bare (101) surface of anatase TiO<sub>2</sub>, ordered monolayer of the sulfonic acid C18H38O3S (R-SO3H → RSO3* + H*, R = octadecyl, H* on a surface anion), 3.45 molecules/nm², 2 per cell by rev-vdW-DF2 (remark: this kind of calculation missed its lab check; such tilts were far too large) => average tilt of the tails away from the perpendicular to the surface 53 °
hydroxylated α-Al<sub>2</sub>O<sub>3</sub>(0001) (15.3 bridging OH/nm²), ordered monolayer of the aminosilane C12H29NSi (O-H* + R-SiMe2(NMe2) → O-SiMe2R* + HNMe2, R = octyl), 3.41 molecules/nm², 2 per cell by rev-vdW-DF2 (remark: this kind of calculation missed its lab check; such tilts were far too large) => average tilt of the tails away from the perpendicular to the surface 25.5 °